Calculated properties

Calculations on a Se_Sb× center (site 1 of 2) in ordered KSbSe0.5Te1.5 [No. 1] (supercell size: 32 atoms) with r2SCAN yield a net spin moment of the cell of 1 μB and a largest spin moment on one atom of 0.232 μB.

With AM05, we obtain for a Ba_K× center in Mo2BaK2O8 [No. 166] (supercell size: 26 atoms) a net spin moment of the cell of 0.973 μB and a largest spin moment on one atom of 0.310 μB.

With PBEsol, we obtain for a Ca_Sn× center in SnCaK2O4 [No. 10] (supercell size: 32 atoms) a net spin moment of the cell of 2 μB and a largest spin moment on one atom of 0.355 μB.

Calculations on B substituting for Si in La2SiO5 [P21/c] (1 in 4) with vdW-DF-C09 yield a net spin moment of the cell of 1 μB and a largest spin moment on one atom of 0.579 μB.

Calculations on a Ti_In center in ordered In0.5Ga0.5AlO3 [No. 148] (site fraction 1/4) with LDA yield a net spin moment of the cell of 0.926 μB and a largest spin moment on one atom of 0.774 μB.

Calculations on a neutral Al vacancy (site 2 of 2) in Fe2GaAl [Pm-3m] (32-atom cell) with PBEsol (remark: doubtful) yield a net spin moment of the cell of 12.04 μB.

Calculations on a neutral Ga vacancy in GaI2 [C2/m] (24-atom cell) with r2SCAN+D3(BJ) (remark: doubtful) yield a net spin moment of the cell of 0.499 μB and a largest spin moment on one atom of 0.070 μB.

With TASK, we obtain for a Li_i× center in TiLu2MgO6 [No. 14] (supercell size: 40 atoms) a net spin moment of the cell of 1 μB and a largest spin moment on one atom of 0.675 μB.